the Ta-Ir compound Ta$_8$Ir (No. 139) was studied in r2SCAN (remark: 64% if the elements aren't told apart), where its share of the equilibrium shape on its main form of face equals 39.3 %.
Within r2SCAN, PtBe$_8$Ge$_7$As$_{16}$(100) (No. 82) is found to have a surface energy of 0.9 J/m².
Within r2SCAN, Bi$_{16}$CrTi$_{15}$O$_{56}$ (bismuth chromium titanium oxide) (No. 2) is found to have a formation energy of -2.4 eV per atom.
arsenic trioxide (No. 4) was studied in r2SCAN, of the electrons alone, at long wavelengths, where its birefringence equals 0.177 and its refractive index equals 1.910. Experimentally, As2O3 (claudetite, P21/c) has a size of the birefringence of 0.14 (greatest minus least index). Experimentally, As2O3 (phase not stated) has a refractive index of 1.755 (at 589 nm, 3-coordinate polymorph).
CsBiZnTe$_3$ (cesium bismuth zinc telluride) (No. 63) was studied in r2SCAN+rVV10, where its formation energy equals -0.7 eV per atom.
Zn in an interstitial position (Zn$_{i}$) in Hf$_2$ZrN$_2$ (hafnium zirconium nitride) (No. 166) was studied in r2SCAN, where its binding energy of one added Zn atom equals -2.88 eV, its voltage for one added Zn atom equals -1.44 V, its volume that one added Zn atom takes up equals 16.0 Å³ and its change of the cell's net moment with one Zn atom added equals 0.00 μB.
Zr$_8$C$_2$O (No. 12) was studied in r2SCAN+rVV10, where its calculated band gap equals 0.0 eV.
Within band alignment in G0W0 (on r2SCAN's bands), a (010)-oriented surface of BiGaS$_3$ (bismuth gallium sulfide) (No. 40) is found to have an ionisation energy by G0W0 of 7.16 eV and an electron affinity by G0W0 at the most stable face of 4.50 eV.
A (0001)-oriented surface of Sc$_{10}$In$_3$Te$_3$ (scandium indium telluride) (No. 189) was studied in r2SCAN+rVV10, where its surface energy equals 1.0 J/m².
Within r2SCAN+rVV10, a (100)-oriented surface of (N$_3$S$_4$)(NO$_3$) (No. 14) is found to have a surface energy of 0.2 J/m².
Within RPBE, a (001)-oriented surface of Mn-Co-Ga compound Mn$_4$Co$_5$Ga (No. 123) is found to have an adsorption energy of N by RPBE of -0.72 eV.
Within r2SCAN, a (110)-oriented surface of Bi$_{11}$SnF$_{36}$ (bismuth tin fluoride) (No. 5) is found to have a surface energy of 0.3 J/m².
Within r2SCAN, a (150)-oriented surface of NbMoB (niobium molybdenum boride) (No. 63) is found to have a work function of 4.5 eV.
Within r2SCAN, a (104)-oriented surface of LaFe$_2$Ge$_2$ (lanthanum iron germanide) (No. 139) is found to have a surface energy of 1.2 J/m².
Within r2SCAN, Sr2PdIn3 (Cm) is found to have a density of 6.26 g/cm³, an energy above competing phases of 23 meV/atom, a cohesive energy of 3.13 eV/atom and a states at Fermi level of 0.32 per eV per atom.
Within HSEsol, scheelite-type CaZnF$_4$ is found to have a calculated band gap of 7.7 eV.
Within r2SCAN+rVV10, Ba$_2$Sr$_2$Bi$_2$S (barium strontium bismuth sulfide) (No. 139) is found to have a volume of 40 Å³ per atom.
Within r2SCAN, the neutral O vacancy (V$_{O}$) in zirconia (No. 29) is found to have a change of the net moment by a vacancy of 0.00 μB.
Within the study of doping limits (r2SCAN, against HSE06's band edges), zinc metagermanate (No. 62) is found to have a n-type doping limit below the conduction-band bottom of 0.15 eV and a p-type doping limit above the valence-band top of 1.70 eV.
Within r2SCAN, the (01-1) surface of Ti4Ta2Nb5 (P-1) is found to have a work function of 4.1 eV.
pyrochlore bismuth iridate was studied in PBEsol, where its magnetic moment equals 0.0 μB per atom.
Cs$_2$PtAs$_2$ (cesium platinum arsenide) (No. 63) was studied in r2SCAN, where its magnetic moment equals 0.0 μB per atom.
Within r2SCAN, the (211) surface of Tl2Ti2O7 (Fd-3m) is found to have an ionization energy of 6.6 eV.
Within DD-RSH-CAM with spin-orbit coupling, NbRhSn half-Heusler is found to have a calculated band gap of 1.0 eV.